Computed values

monoclinic Bi2SSeTe [#11] / LDA / bulk modulus 36 GPa
LiGeAs [R-3m] / rVV10 / volume 20.2 Å^3/atom
Au<sub>4</sub>H<sub>4</sub>SeS<sub>3</sub> [Cm], -2.4% biaxial strain in the (100) plane, other dimensions held / r2SCAN-L / calculated E<sub>g</sub> (direct) 1.589 eV
GaSCl [P2<sub>1</sub>/m] / LDA / volume 22.0 Å^3/atom
SrZn2Ga [R-3m] / PBEsol / polycrystalline shear wave velocity 2.025 km/s / elastic Debye temperature θ<sub>D</sub> 239.8 K
MgPt<sub>2</sub>Si<sub>2</sub> [C2/m] / MACE-MPA-0 (machine-learned potential) / bulk modulus 145 GPa
BaGa<sub>2</sub>H<sub>6</sub> [R3m] / r2SCAN+D3(BJ) (remark: without LO-TO splitting) / ω<sub>max</sub>(Γ) 1846 1/cm
Mg2Cd2Se3S [Pmm2] / PBEsol / volume 20.7 Å^3/atom
LiRbNa<sub>2</sub>S<sub>2</sub> [P4mm] / WC / lowest zone-center optical phonon frequency (negative if imaginary) -111.0 1/cm
TiRh<sub>5</sub> [Cmmm], at 5 GPa / PET-MAD-S 1.6 (machine-learned potential) (remark: without LO-TO splitting) / ω<sub>max</sub>(Γ) 256 1/cm
Ga2InNSb2 [Cm] / r2SCAN / lattice parameter along the a axis 7.011 Å / cell length b 12.09 Å / unit-cell edge length c 4.093 Å / D<sub>calc</sub> 6.032 g cm⁻³ / ⟨d<sub>NN</sub>⟩ 2.233 Å / mean separation ⟨d⟩ between antimony and its 4 closest neighbors 2.691 Å
KLaBaF<sub>6</sub> [P3] / PBEsol / volume 16.1 Å^3/atom
Au3GeBi2 [I4/mmm] / HSE12s / lowest zone-center optical phonon frequency (negative if imaginary) -49.95 1/cm
Li3PTe4 [P-43m] / PBEsol / direction-averaged hole mass m<sub>h</sub> (harmonic mean) 1.347 mₑ / Voigt–Reuss–Hill shear modulus 2.64 GPa / Young's modulus (Voigt–Reuss–Hill average) 6.99 GPa / second-order elastic constant C<sub>11</sub> 13.61 GPa / second-order elastic constant C<sub>12</sub> 3.05 GPa
KLuO<sub>2</sub> [P6<sub>3</sub>/mmc] / r2SCAN / lowest zone-center optical phonon frequency (negative if imaginary) 42.34 1/cm
Nb2Ni4Al3Ge3 [I4/mmm] / HSE06 / calculated energy gap 0.00 eV